## TiO₂(001) (anatase, hydroxylated, terminal OH at 4.7 nm⁻²), C atom (bonded to 3 H and In; one of 3 alike) of intact adsorbed InMe3, adsorbate coverage of 0.78 per nm²
PBEsol ΔSCF on r2SCAN+rVV10 geometries results
remark: its lab check passed, but had no case like this; the real surface's full reconstruction is left out
core-level C 1s binding energy (from the vacuum level of the adsorbate-free surface, calibrated to one measured line): 288.62 eV

## dissociation of adsorbed CH₂ into adsorbed CH and H on Al(CH₃)-precovered Al/Rh-terminated RhAl(110) (5.9 Al(CH₃)/nm²), surface cell area 1.01 nm²
harmonic transition-state theory on rev-vdW-DF2 results
remark: this method missed its lab check on clean surfaces' barriers; the surface itself rearranges; only an estimate, as no saddle converged
log10 of the forward rate constant in s⁻¹ (200 °C): -1.6
log10 of the forward rate constant in s⁻¹ (300 °C): 0.9
log10 of the forward rate constant in s⁻¹ (400 °C): 2.7

## a shorted capacitor of polar (Pca21) Hf0.5Zr0.5O2 (111) between Ru(0001) electrodes, 6 cation planes thick, ordered alloy, hcp Ru strained to fit the film, abrupt single-domain model, polarization counted from cubic fluorite, with Mo in place of the metal of the electrode's first plane at its top interface, polarized toward the top interface
PBEsol with a finer k-mesh on r2SCAN+rVV10 geometries results
remark: the same calculation in HSE06 missed its lab check
electron barrier (interface that the polarization points away from): 1.50 eV
electron barrier (interface that the polarization points toward): 1.09 eV
hole barrier (interface that the polarization points away from): 2.52 eV
hole barrier (interface that the polarization points toward): 2.93 eV

## Si-site Cu at the coincidence heterointerface of CoSi₂(111) (Si termination) with Ti(0001), Γ = 1/0.86 atoms/nm², 7:12 interface supercell, twisted by 10.9°, Ti lattice strained -2.2% and -2.2%
r2SCAN results
remark: this method missed its lab check; an idealized interface, with no sites tried inside the Ti; the partner has distorted; the host has moments that may be an artifact; the interface was relaxed in a higher electronic state; the conductor would break within itself first
Rice-Wang change in the work of separation per solute atom (negative if embrittling) (solute on the CoSi2 fracture surface): 0.05 eV
change in the work of separation per area (solute on the CoSi2 fracture surface): 0.01 J/m²

## amorphous Ga-Zn mixed oxide with a molar Ga-to-Zn ratio of 2:1, O atom (neighbours Ga at 1.85 Å (which has 3 O), Ga at 1.92 Å (5 O), Ga at 1.99 Å (5 O); 3.5 Å from the defect) at an O vacancy holding one H (charge -1; as H on metal; the missing O was bonded to 2 Ga and 2 Zn; nearest metals Ga at 1.8 Å, Zn at 2.1 Å, Zn at 2.1 Å, Ga at 2.4 Å and Ga at 3.3 Å)
LAK ΔSCF on r2SCAN geometries results
remark: not checked against measurements; a learned potential made the glass; metals trap two of the electrons; includes a lasting rearrangement of the glass; without the cell's charged background, about 0.2 eV higher per unit of positive charge
core-level O 1s binding-energy shift (relative to its element's mean in the defect-free film): -0.85 eV

## TiN (Fm3̄m, no. 225), atomic N_ads on the (100) face, unreconstructed, with the step along [010], on the vicinal (501) surface with terraces 10.5 Å wide, one N per 8.4 Å of step, with N at the step, bonded to 1 N of the terrace, 1 Ti of the terrace and 1 Ti of the step's edge
PBEsol results
height above the unrelaxed step edge: 1.23 Å
offset from the unrelaxed step edge towards the lower terrace: -1.76 Å
shortest N-N distance: 1.40 Å

## monoclinic HfO₂ (P2₁/c, no. 14), (W_Hf + Hᵢ) complex, charge +1, spin 1, about C1 symmetry, nucleus: W with 7 O at 2.01 to 2.19 Å, part of the defect and with the most spin
PBEsol on HSE06 geometries results
remark: transition-metal guests' couplings missed their lab check; much of the isotropic part may be the PAW potential's error; the PAW potential made test molecules' isotropic parts too large; the orbital term is left out, and may be large; the isotropic part lacks core polarization
isotropic ¹⁸³W hyperfine coupling a: -110 MHz

## wurtzite Al0.67Sc0.33N with Si on 2.08% of the cation sites and C on 2.08% of the anion sites, stress-free, one quasi-random Al31Sc16SiCN47 cell, uniform polarization reversal through the layered hexagonal structure
HSE06 on r2SCAN+rVV10 geometries results
calculated band gap (at the transition state): 2.6 eV

## InAl₃P₄ (P4̄3m, no. 215), Moᵢ, atomically ordered alloy
DD-RSH-CAM results
remark: a lower state may be missing; this method missed its lab check on levels
zero phonon line (hole capture at charge 0): 1.39 eV
relaxation energy (hole capture at charge 0): 0.17 eV
mean phonon energy (hole capture at charge 0): 42 meV
lower bound on the Huang Rhys factor (hole capture at charge 0): 4.2
classical barrier to nonradiative capture (hole capture at charge 0): 2.13 eV
emission peak if radiative (hole capture at charge 0): 1.22 eV

## diamond(111), with one H on each top C atom, after replacing 13.7 H per nm² by Cl, 0.88 nm² cell
r2SCAN+rVV10 results
remark: this coverage is unstable against its neighbours, or a lower structure was missed; this method missed its lab check on level shifts
highest occupied level of the slab's upper half (relative to vacuum): -6.05 eV
lowest unoccupied level of the slab's upper half (relative to vacuum): -4.36 eV

## wurtzite GaN with Lu on 33.3% of the cation sites, (0001) film at +3% biaxial strain, one quasi-random Ga32Lu16N48 cell, lowest unconstrained path found for polarization reversal in 48 formula units
r2SCAN+rVV10 results
volume per cation site (at the transition state): 26.52 Å³
c/a ratio (at the transition state): 1.480
calculated band gap (at the transition state): 1.8 eV

## β-SiC, (C_Si + N_C) complex, 3C polytype, charge 0, spin 1/2, about C3v symmetry, nucleus: Si with 4 C at 1.87 to 1.94 Å, 3.05 Å from the atom with the most spin, mean of 6 alike
DD-PBE0 on HSE06 geometries results
remark: the isotropic part lacks core polarization
isotropic ²⁹Si hyperfine coupling a: -10.8 MHz
axial ²⁹Si hyperfine coupling b (A∥ = a + 2b): -1.95 MHz

## SiH₂CH₃ adsorbed on the Ru/Si-terminated (110) facet of RuSi with CsCl-type structure at an Cl precoverage of 7.2 per nm², surface cell area 0.97 nm²
RPBE//rev-vdW-DF2 results
remark: the same calculation in rev-vdW-DF2 missed its lab check on clean surfaces; the surface itself rearranges
formation energy (against CH4(g), SiH4(g) and H2(g)): 0.53 eV
change in adsorption energy from the clean surface (positive if weaker): 0.96 eV

## Nb (Im3̄m, no. 229), F interstitial at the (112) coherent twin boundary, translated along the interface relative to the ideal geometry
r2SCAN results
remark: not checked against measurements; may be too low, as whole planes slid; may not be converged with the cell's size
segregation energy (on the lowest site in the fault, negative if bound): 0.166 eV

## (0001̄) surface of InN, hydrogen-terminated away from the reaction site, reaction CH3* + H* → CH4(g) (recombinative desorption) at two neighbouring top atoms (N-CH3 and N-H), 75% H coverage of the top-layer atoms, lateral cell area 1.30 nm²
r2SCAN+rVV10 results
remark: its electronic state is in doubt; the saddle covers only part of the step
C-H distance at the transition state (a bond that the reaction forms): 1.31 Å
N-C distance at the transition state (a bond that the reaction breaks): 4.43 Å
N-H distance at the transition state (a bond that the reaction breaks): 1.28 Å
lower bound on the transition state's imaginary frequency: 1437 cm-1

## single Co adatom on Ta(110) with Zn in a quarter of its top layer
r2SCAN+rVV10 results
remark: not checked against measurements; functionals disagree on its spin; the added element's arrangement is assumed
hopping diffusion barrier in the easiest direction: 0.841 eV
barrier for exchange with a surface atom: 0.908 eV

## gas-phase formation of WBr₂Cl₃ and HBr from WBr₃Cl₂ and HCl by protonolysis
PBE0-D3(BJ)//ωB97X-D3(BJ) results
remark: the same calculation in ωB97M-V missed its lab check on activation energies; the saddle lies below the separated products; strong spin-orbit coupling is left out
activation enthalpy at 298 K (from separated reactants, doublet path): -0.7 kJ/mol

## adsorbed Au monomer on ML 1T-HfS₂
transition-state theory on rev-vdW-DF2 with r2SCAN+rVV10's prefactor results
remark: the same calculation in r2SCAN+rVV10 missed its lab check on barriers; only a scale, as the barrier is under 3 kT
rate per path of hopping in the easiest direction (250 °C): 1.9e+11 s⁻¹
rate per path of hopping in the easiest direction (400 °C): 3.7e+11 s⁻¹

## clean Si(001)-2×1 at an in-plane strain of +1.5%, neutral In atom on Si's site, 2.44 nm² surface cell
r2SCAN+rVV10 results
remark: this method missed its lab check; a bare dimer is flat rather than buckled in some state; may include the trapping of the dopant's carrier; on this stretched face a flat dimer may be lower
segregation energy from the ninth atomic layer to the top atomic layer (negative if favourable): -1.71 eV
segregation energy from the ninth atomic layer to the third atomic layer (between the dimer rows) (negative if favourable): -0.67 eV
segregation energy from the ninth atomic layer to the fourth atomic layer (between the dimer rows) (negative if favourable): -0.48 eV
segregation energy from the ninth atomic layer to the sixth atomic layer (negative if favourable): -0.11 eV

## amorphous Ga2O3, O atom (bonded to 3 Ga; 2.99 Å from the defect) at an O vacancy holding one H (charge +1; as H on metal; the missing O was bonded to 3 Ga; nearest metals Ga at 1.7 Å, Ga at 1.9 Å, Ga at 2.3 Å, Ga at 3.0 Å and Ga at 3.7 Å)
HSE06 on r2SCAN geometries results
remark: such values missed their lab check; a learned potential made the glass
quadrupole coupling C_Q of ¹⁷O: 6.50 MHz

## SiO2 (P41212), α-cristobalite structure, in shear on (010) along [100], other stresses relaxed
r2SCAN results
true shear stress (at 1.4% shear strain): 0.39 GPa
true shear stress (at 3.5% shear strain): 0.97 GPa
true shear stress (at 7% shear strain): 1.93 GPa
true shear stress (at 10.5% shear strain): 2.86 GPa
true shear stress (at 14% shear strain): 3.77 GPa
true shear stress (at 17.5% shear strain): 4.66 GPa

## TaSi₂ (P6₂22, no. 180), Re solute, chemical potentials bounded by the elemental phases or spontaneous vacancy formation, competing compounds not considered
r2SCAN results
remark: this method missed its lab check; this route is in doubt
equilibrium activation energy of diffusion by Ta vacancies, from its most stable site (Ta-rich): 8.99 eV
equilibrium activation energy of diffusion by Ta vacancies, from its most stable site (Si-rich): 7.61 eV

## Ca and Zr co-doped wurtzite AlN (8.33% and 8.33% of cation sites, respectively), (0001)-oriented film at -2% epitaxial strain, biaxial, one Al₄₀Ca₄Zr₄N₄₈ special quasirandom structure, uniform switching through the hexagonal layered (h-BN-type) phase
LDA results
remark: not checked against measurements
switching barrier: 474.8 meV per formula unit
energy of the reversed state relative to the start, with the dopants left in place: 17.4 meV per formula unit
spontaneous polarization (half the charge switched along c): 134.2 μC/cm²

## As on Si sites at the (211) twin boundary in C11b WSi₂, solute on the Si site 2.0 Å away from the interface plane, boundary area of 0.85 nm² per solute atom
r2SCAN results
remark: not checked against measurements
segregation energy from a substitutional site in bulk WSi2 (negative if bound): 0.04 eV

## shorted TiN/PbZr₀.₅Ti₀.₅O₃/TiN ferroelectric capacitor (tetragonal P4mm film, all layers (001)-oriented), 16 cation planes thick, ending in (Zr,Ti)O2 below and PbO above, ordered alloy, rock-salt TiN strained to fit the film, abrupt single-domain model, polarized away from the top interface
r2SCAN+rVV10 results
remark: not checked against measurements; the electrode is strained by up to 5.5%; carriers spilled into the film in r2SCAN+rVV10, so barriers and fields reflect a pinned band edge, not the interface
out-of-plane zero-field polarization of the structure in the film's middle: 81.1 μC/cm²

## β-Si₃N₄(0001) slab with 6.0 NH₂ and 6.0 NH surface sites per nm², reaction Ta-N-H* + TaCl5 → Ta-N-TaCl4* + HCl (next cycle's ligand exchange; following N-H* + TaCl5 → N-TaCl4* + HCl and then N-TaCl4* + NH3 → N-TaCl3(NH2)* + HCl and then N-TaCl3(NH2)* + NH3 → N-TaCl2(NH2)2* + HCl and then N-TaCl2(NH2)2* + NH3 → N-TaCl(NH2)3* + HCl and then N-TaCl(NH2)3* + NH3 → N-Ta(NH2)4* + HCl; the grafted Ta is bonded to one NH of the surface), 1.50 nm² supercell
r2SCAN+rVV10 results
remark: the saddle may be that of another motion
zero-point correction to the activation barrier (from the adsorbed state): -0.13 eV
zero-point correction to the transition-state energy (relative to the separated reactants): -0.12 eV

## SiH2F adsorbed on Si-terminated ZrSi2(021) (axes c < a < b)
rev-vdW-DF2 results
shortest bond from adsorbate Si to surface Si: 2.31 Å
shortest bond from adsorbate Si to surface Zr: 2.98 Å
shortest bond from adsorbate H to surface Zr: 2.14 Å
F-Si bond length within the adsorbate: 1.61 Å
longest Si-H bond length within the adsorbate: 1.56 Å

## rearranged form of fluorinated α-Al2O3(1-102), with terminal F and bridging F, after adsorbing 3.3 HF per nm², reaction HF(g) → HF(surface, split or whole), 1.22 nm² cell
rev-vdW-DF2//r2SCAN+rVV10 results
remark: not checked against measurements; a rebuilt layer, which a real surface needn't reach
mean reaction energy (from zero up to this coverage): -1.45 eV
mean reaction energy (from 1.6 per nm² up to this coverage): -1.48 eV

## a-In–Ga–Zn–O with cation ratio In:Ga:Zn = 3:2:1, Zn atom (bonded to 4 O; 3.75 Å from the defect) at an O vacancy (charge +2; the missing O was bonded to 1 In, 1 Ga and 1 Zn; nearest metals Ga at 2.1 Å, Zn at 2.1 Å, In at 2.2 Å, Ga at 3.1 Å and Ga at 3.3 Å)
r2SCAN results
remark: not checked against measurements; a learned potential made the glass; without the cell's charged background, about 0.2 eV higher per unit of positive charge; with the core hole its sign may differ
initial-state Zn 1s binding-energy shift (relative to its element's mean in the defect-free film): 0.19 eV
initial-state Zn 1s binding-energy shift (relative to the same atom without the defect): -0.03 eV

## initially bare Si0.5Ge0.5(100), with buckled dimers (p(2×2)), after adsorbing 6.5 HF per nm², reaction HF(g) → HF(surface, split or whole), 1.23 nm² cell
HSE06//r2SCAN+rVV10 results
remark: r2SCAN+rVV10 missed its lab check on metals; a rebuilt layer, which a real surface needn't reach; one random arrangement of the alloy
mean reaction energy (from zero up to this coverage): -2.00 eV
mean reaction energy (from 4.9 per nm² up to this coverage): -1.38 eV

## amorphous Si2N2O with 1.7 NH2, 3.4 OH and 3.4 NH per nm², O atom (bonded to N and Si of the surface) of adsorbed atomic O, coverage 0.85 per nm²
HSE06 ΔSCF on r2SCAN+rVV10 geometries results
remark: not checked against measurements; one small patch, and a learned potential made the glass; the surface is metastable, as it has a lower form; a bond of the surface opens
core-level O 1s binding-energy shift (relative to O bonded to 2 H in gaseous H2O): -2.76 eV

## H₂ on Al/Sc-terminated Al₃Sc(111) in the presence of preadsorbed chlorine (8.6 × 10¹⁴ atoms/cm²), surface cell area 1.16 nm²
rev-vdW-DF2 results
remark: this method missed its lab check on clean surfaces; it binds differently on the clean surface
change in adsorption energy from the clean surface (positive if weaker): 0.22 eV